First-principles data

[r²SCAN+rVV10] Tl3PaPu3Se8 [R-3m, No. 166]: thallium 6s occupation number per atom = 1.9, VBM-referenced center of mass of the occupied Tl 6s partial DOS = -5.25 eV, thallium 6p occupation number per atom = 0.9, protactinium 6d occupation number per atom = 2.4, protactinium 5f occupation number per atom = 1.8, VBM-referenced center of mass of the occupied Pa 5f partial DOS = -1.11 eV
[r2SCAN] Ag3Zn3Ga2 [C2/m, No. 12]: gallium 4p occupation number per atom = 2.7, centre of gravity of the occupied Ga 4p states with respect to the Fermi energy = -3.87 eV
[r²SCAN+rVV10] SbS6IF6 [P2/c, No. 13]: iodine 5p occupation number per atom = 4.8, VBM-referenced center of mass of the occupied I 5p partial DOS = -1.43 eV, fluorine 2p occupation number per atom = 5.6, VBM-referenced center of mass of the occupied F 2p partial DOS = -3.96 eV
[r2SCAN] VWNiIr [Pmmm, No. 47]: iridium 5d occupation number per atom = 7.9, centre of gravity of the occupied Ir 5d states with respect to the Fermi energy = -3.84 eV
[r2SCAN] FrPH4 [Cmcm]: phosphorus 3p occupation number per atom = 4.0, VBM-referenced center of mass of the occupied P 3p partial DOS = -2.22 eV, hydrogen 1s occupation number per atom = 1.0, VBM-referenced center of mass of the occupied H 1s partial DOS = -6.87 eV
[r2SCAN] WFeRh2 [I4/mmm, No. 139]: tungsten 5d occupation number per atom = 4.8, centre of gravity of the occupied W 5d states with respect to the Fermi energy = -3.22 eV, iron 3d occupation number per atom = 6.6, centre of gravity of the occupied Fe 3d states with respect to the Fermi energy = -3.02 eV, rhodium 4d occupation number per atom = 8.2, centre of gravity of the occupied Rh 4d states with respect to the Fermi energy = -3.23 eV
[r2SCAN] Ti3Zn4 [R-3, No. 148]: titanium 3d occupation number per atom = 3.3, centre of gravity of the occupied Ti 3d states with respect to the Fermi energy = -1.43 eV, zinc 3d occupation number per atom = 9.9, centre of gravity of the occupied Zn 3d states with respect to the Fermi energy = -7.43 eV
[r2SCAN] NiFe2S4 [Fd-3m, No. 227]: nickel 3d occupation number per atom = 8.7, centre of gravity of the occupied Ni 3d states with respect to the Fermi energy = -2.12 eV, iron 3d occupation number per atom = 6.6, centre of gravity of the occupied Fe 3d states with respect to the Fermi energy = -2.84 eV, sulfur 3p occupation number per atom = 4.5, centre of gravity of the occupied S 3p states with respect to the Fermi energy = -4.58 eV
[r2SCAN] Ca6Ag3Ge5 [Cm, No. 8]: silver 4d occupation number per atom = 9.8, centre of gravity of the occupied Ag 4d states with respect to the Fermi energy = -5.03 eV, germanium 4s occupation number per atom = 1.6, centre of gravity of the occupied Ge 4s states with respect to the Fermi energy = -8.27 eV, germanium 4p occupation number per atom = 3.7, centre of gravity of the occupied Ge 4p states with respect to the Fermi energy = -2.12 eV
[r2SCAN] La4Pt2Ga5 [P2/m, No. 10]: gallium 4s occupation number per atom = 1.2, centre of gravity of the occupied Ga 4s states with respect to the Fermi energy = -6.01 eV, gallium 4p occupation number per atom = 2.0, centre of gravity of the occupied Ga 4p states with respect to the Fermi energy = -2.21 eV
[r2SCAN] RhPdGe [Pnma, No. 62]: germanium 4p occupation number per atom = 2.6, centre of gravity of the occupied Ge 4p states with respect to the Fermi energy = -4.31 eV
[r2SCAN] Ba2Pt4Sn3Bi [P-4m2, No. 115]: tin 5p occupation number per atom = 2.9, centre of gravity of the occupied Sn 5p states with respect to the Fermi energy = -3.19 eV, bismuth 6s occupation number per atom = 1.8, centre of gravity of the occupied Bi 6s states with respect to the Fermi energy = -11.27 eV, bismuth 6p occupation number per atom = 3.4, centre of gravity of the occupied Bi 6p states with respect to the Fermi energy = -3.41 eV
[r2SCAN] ZrTi2Pd4As4 [Pm, No. 6]: arsenic 4s occupation number per atom = 1.6, centre of gravity of the occupied As 4s states with respect to the Fermi energy = -12.03 eV, arsenic 4p occupation number per atom = 3.7, centre of gravity of the occupied As 4p states with respect to the Fermi energy = -4.12 eV
[r2SCAN] CsKPdH2 [I4mm]: hydrogen 1s occupation number per atom = 1.4, VBM-referenced center of mass of the occupied H 1s partial DOS = -3.01 eV
[r²SCAN+rVV10] La3Pd3Bi4 [I-43d, No. 220]: lanthanum 5d occupation number per atom = 2.1, centre of gravity of the occupied La 5d states with respect to the Fermi energy = -2.01 eV, lanthanum 4f occupation number per atom = 0.2, centre of gravity of the occupied La 4f states with respect to the Fermi energy = -1.63 eV, palladium 4d occupation number per atom = 9.3, centre of gravity of the occupied Pd 4d states with respect to the Fermi energy = -2.98 eV
[r²SCAN+rVV10] Na3LaHo2Te6 [C2/m, No. 12]: lanthanum 5d occupation number per atom = 1.9, lanthanum 4f occupation number per atom = 0.2, VBM-referenced center of mass of the occupied La 4f partial DOS = -1.01 eV, holmium 5d occupation number per atom = 1.8, tellurium 5s occupation number per atom = 1.7, VBM-referenced center of mass of the occupied Te 5s partial DOS = -10.11 eV
[r2SCAN] Ti6PdBi2 [P-62m, No. 189]: titanium 3d occupation number per atom = 2.9, centre of gravity of the occupied Ti 3d states with respect to the Fermi energy = -1.46 eV, palladium 4d occupation number per atom = 9.0, centre of gravity of the occupied Pd 4d states with respect to the Fermi energy = -4.47 eV, bismuth 6s occupation number per atom = 1.6, centre of gravity of the occupied Bi 6s states with respect to the Fermi energy = -12.05 eV
[r2SCAN] TiTaAlC [P-3m1, No. 164]: carbon 2p occupation number per atom = 3.3, centre of gravity of the occupied C 2p states with respect to the Fermi energy = -4.24 eV
[r2SCAN] CaPd6In5 [Cmmm, No. 65]: palladium 4d occupation number per atom = 9.4, centre of gravity of the occupied Pd 4d states with respect to the Fermi energy = -3.20 eV, indium 5s occupation number per atom = 1.1, centre of gravity of the occupied In 5s states with respect to the Fermi energy = -6.46 eV, indium 5p occupation number per atom = 2.1, centre of gravity of the occupied In 5p states with respect to the Fermi energy = -3.47 eV
[r2SCAN] LaAu8Al2 [P-1, No. 2]: aluminum 3p occupation number per atom = 2.4, centre of gravity of the occupied Al 3p states with respect to the Fermi energy = -4.29 eV
[r²SCAN+rVV10] NaLiHg2Cl6 [R-3]: mercury 5d occupation number per atom = 9.9, VBM-referenced center of mass of the occupied Hg 5d partial DOS = -5.06 eV, chlorine 3p occupation number per atom = 5.6, VBM-referenced center of mass of the occupied Cl 3p partial DOS = -1.28 eV
[r2SCAN] LaCrAl4 [Pmma, No. 51]: lanthanum 5d occupation number per atom = 2.4, centre of gravity of the occupied La 5d states with respect to the Fermi energy = -2.31 eV, lanthanum 4f occupation number per atom = 0.2, centre of gravity of the occupied La 4f states with respect to the Fermi energy = -1.39 eV, chromium 3d occupation number per atom = 5.3, centre of gravity of the occupied Cr 3d states with respect to the Fermi energy = -2.06 eV
[r2SCAN] Cu2Ag3Au2 [Cmmm, No. 65]: copper 3d occupation number per atom = 9.8, centre of gravity of the occupied Cu 3d states with respect to the Fermi energy = -2.54 eV, silver 4d occupation number per atom = 9.9, centre of gravity of the occupied Ag 4d states with respect to the Fermi energy = -4.78 eV, gold 5d occupation number per atom = 9.8, centre of gravity of the occupied Au 5d states with respect to the Fermi energy = -4.68 eV
[r²SCAN+rVV10] BNH2F2 [Cmc21, No. 36]: boron 2p occupation number per atom = 1.0, VBM-referenced center of mass of the occupied B 2p partial DOS = -4.46 eV, nitrogen 2p occupation number per atom = 4.2, VBM-referenced center of mass of the occupied N 2p partial DOS = -3.95 eV, hydrogen 1s occupation number per atom = 0.4, VBM-referenced center of mass of the occupied H 1s partial DOS = -4.80 eV